Computed values

crystal	system	method	remark	result
bare W(110)	surface W atom (bonded to 10 W, and to O and C of the adsorbate; 0.1 Å above the adsorbate-free surface's top heavy atom; one of 2 alike) beside intact adsorbed tricarbonyl(1,3-cyclohexadiene)ruthenium, coverage 0.88 per nm²	PBEsol ΔSCF on r2SCAN+rVV10 geometries	its lab check passed, but had no case like this; partly dissociated, with a bond stretched by over 18%	core-level W 4f7/2 binding energy (from the Fermi level, calibrated to one measured line) 31.57 eV; core-level W 4f7/2 binding-energy shift (relative to the substrate's own line) 0.18 eV
pristine InAs(110)	W atom (in F5W; bonded to 5 F, and to As of the surface) of the adsorbed product of the step WF6 → WF5* + F*, surface concentration Γ = 0.64 nm⁻²	HSE06 ΔSCF on r2SCAN+rVV10 geometries	its lab check passed, but had no case like this; its calibration, in a metal, may not carry over; the product may have lower forms; less sure, as electrons probably drifted into a level that the hole pulls down; less sure for a transition metal in a compound	core-level W 4f7/2 binding energy (from the vacuum level of the adsorbate-free surface, calibrated to one measured line) 40.43 eV
hydroxylated (1̄11) surface of monoclinic HfO₂ with 2.3 terminal and 2.3 bridging OH groups per nm²	W atom (in C8H19N2OW; bonded to 2 N and O, and to 2 O of the surface) of the adsorbed product of the step O-W(NtBu)2(NMe2)* + H2O → O-W(NtBu)2(OH)* + HNMe2 (earlier: W(NtBu)2(NMe2)2 binds at O-H and loses NMe2 as HNMe2), surface concentration Γ = 0.76 nm⁻²	r2SCAN ΔSCF on r2SCAN+rVV10 geometries	its lab check passed, but had no case like this; its calibration, in a metal, may not carry over; the product may have lower forms; less sure for a transition metal in a compound	core-level W 4f7/2 binding energy (from the vacuum level of the adsorbate-free surface, calibrated to one measured line) 39.14 eV